Simulation summary

RuBiSb(010) [No. 14], d_slab = 6.8 Å by HSE12s => computed minimum direct band gap 0.243 eV